Computed values

formula & symmetry & case & functional & remark & result \\
\hline
ZrHfO$_4$ & No. 115 & Gd-on-Zr substitution (GdZr) & r2SCAN with HSE06 band edges & further charges may be stable; 4f levels left out & transition level below conduction band (+1/-1) 5.00 eV \\
Co$_2$Ge$_2$Ho & I4/mmm & (0 0 1) face, outermost layer a half-occupied layer of Ho, subsurface Ge & DFT (r2SCAN) & 4f moments left out & moment within spheres of topmost atoms (Co) 0.98 μB \\
Be$_{12}$Mo & No. 139 & (101) surface plane, Be termination above 4 Be and, on the other side, Be termination above MoBe$_4$ & DFT (r2SCAN) & - & mean surface energy 2.36 J/m²; mean tensile surface stress averaged over directions 1.7 N/m \\
ScAgSe$_2$ & No. 164 & (10-10) surface plane, Se termination above AgSc & DFT (r2SCAN) & - & outer atoms move out from slab middle (Se) -0.05 Å \\
KLi3PbO4 & P-1 & (120) surface, ending in Li over Li, Li and 3 O & DFT (r2SCAN) & - & outer atoms move out from slab middle (Li) -0.07 Å \\
Ti$_4$GeSi$_3$ & No. 11 & (014) surface plane, GeSi$_3$ termination above 4 Ti & DFT (r2SCAN) & - & work function 4.41 eV \\
monoclinic ZrO$_2$ & No. 14 & Ni interstitial (Ni$_{i}$), in the growth that favours it most & r2SCAN with HSE06 band edges & further charges may be stable & formation energy with Fermi level at valence band top (charge +4) -4.00 eV; formation energy with Fermi level at valence band top (charge +3) -4.53 eV; formation energy with Fermi level at valence band top (charge +2) -3.74 eV; formation energy with Fermi level at valence band top (charge +1) -0.94 eV; formation energy with Fermi level at valence band top (charge 0) 2.89 eV \\
SrCaBr4 & P2/m & - & r2SCAN+rVV10 & - & exfoliation energy 9.3 meV/Å²; exfoliation energy 52 meV/atom; exfoliation energy from a better stacking 10.0 meV/Å²; layer ionisation energy 7.95 eV \\